{"compound": "InHg2AgSe3S", "space_group": "Cm", "method": "LDA", "remark": "doubtful: it includes the strain energy of another functional's geometry", "energy of mixing from AgHg2InS4 and AgHg2InSe4 in the I-42m structure [meV/atom]": 1.863}